DFT results

formula; space group; case; method; remark; result
h-BN; P63/mmc; beryllium–silicon defect pair (Be_B–Si_B), at the measured lattice, charge -1, spin 1/2, about C1 symmetry, nucleus: N with 2 B at 1.41 to 1.44 Å and 1 Si at 1.70 Å, 1.7 Å from the atom with the most spin; r2SCAN on HSE06 geometries; "this charge is never the stable one; in a test radical the isotropic part was over 25% off the all-electron value"; "isotropic hyperfine parameter A_iso of ¹⁴N 21.2 MHz; nitrogen-14 anisotropic hyperfine parameter (A∥ − a)/2 3.01 MHz"
wurtzite AlN; P63mc; boron–vacancy defect pair (B_Al–Va_N), charge 0, spin 1/2, about Cs symmetry, nucleus: N with 1 B at 1.62 Å and 3 Al at 1.91 to 1.94 Å, 1.62 Å from the atom with the most spin, mean of 2 alike; DD-PBE0 on HSE06 geometries; -; "isotropic hyperfine parameter A_iso of ¹⁴N 9.12 MHz; nitrogen-14 anisotropic hyperfine parameter (A∥ − a)/2 1.69 MHz; e²Qq/h (¹⁴N) 1.42 MHz; spin density integrated over the atom's Voronoi cell 0.035 electrons"